PBE0-D3(BJ) on r2SCAN+rVV10 geometries run on amorphous LaAlO3 network, reaction La-O + HBr → La-Br + H-O of one molecule with one La-O bond, one 2.32 Å La–O bond selected for low product energy, attacked La with 6 O neighbours, leaving O with 4 La neighbours at 108°, 112° and 126° to the bond (remark: a learned potential made the glass; the molecule falls apart with no barrier; the attacked bond doesn't fully break) finished: calculated gap of the cell at Γ (in the product) = 5.87 eV
PBE0-D3(BJ) on r2SCAN+rVV10 geometries run on amorphous InGaZnO4 network, reaction Zn-O + NH3 → Zn-NH2 + H-O of one molecule with one Zn-O bond, at one 1.95 Å bond picked for a low transition state and for a low product, with the attacked Zn bonded to 4 O, and the leaving O to 2 Zn, 1 Ga and 1 In at angles of 90°, 104° and 157° to the bond (remark: a learned potential made the glass) finished: calculated gap of the cell at Γ (before the molecule comes) = 3.34 eV, calculated gap of the cell at Γ (with the molecule beside it, before it reacts) = 3.43 eV